Calculated properties

Crystal & Space group & Functional & Remark & Energy relative to the Ibam phase [meV atom⁻¹] \\
\hline
carbon ditelluride & Pa-3, No. 205 & rev-vdW-DF2 & doubtful: it includes the strain energy of another functional's geometry & 294.4 \\